First-principles data

Ir2SrO5 (Pbcm) by r2SCAN (remark: the magnetic order is undecided) => largest local moment 0.29 μB, μ0M 0.15 T, spin polarization ratio at the Fermi energy (absolute value) 21 %, magnetic energy difference ΔE = E_other − EFM (lowest-energy other order) 0.0 meV per magnetic atom